DFT results

AlN(0001) surface with three F atoms per four surface Al atoms, surface Al atom (bonded to 3 N and F; 1.8 Å below the adsorbate-free surface's top heavy atom) beside intact adsorbed acetic acid, adsorption density 1.00 nm⁻²
functional: r2SCAN+rVV10
remark: the slab has an unscreened polarization field; a bond of the surface opens
smallest bond length d(Al–N): 1.86 Å
length of the longest aluminum–nitrogen bond: 1.91 Å
aluminum–fluorine bond length: 1.93 Å